## GaCr<sub>4</sub>Mo [F-43m]
LDA results
D(E) averaged from about 0.2 eV below to about 0.2 eV above E<sub>F</sub>: 0.664 states/eV per atom

## Co5Al [P-62m]
PBEsol results
average volume per atom: 10.7 Å³/atom

## trirutile copper(II) tantalate
PBEsol results
average volume per atom: 11.3 Å³/atom

## VTa<sub>2</sub>TiS<sub>8</sub> [P2/m]
BEEF-vdW results
magnetic moment per atom: 0.14 μB/atom

## p-chloranil (C<sub>6</sub>Cl<sub>4</sub>O<sub>2</sub>)
HSE06+D3(BJ) results
calculated E<sub>g</sub>: 2.52 eV

## Al<sub>5</sub>Co<sub>4</sub>Ta [P4/mmm], under biaxial strain of +1% in the (001) plane
r2SCAN results
average volume per atom: 12.4 Å³/atom

## MnSn<sub>2</sub> (manganese distannide) [I4/mcm], +2.4% strain along the [001] axis, no transverse cell relaxation
PBEsol+DMFT results
largest local d moment surviving at long times in the paramagnet: 2.306 μB
largest instantaneous d-shell magnetic moment: 2.837 μB

## C3H3BrN2S3 [P21/m], -0.5% biaxial strain in the (001) plane
rVV10 results
average volume per atom: 15.9 Å³/atom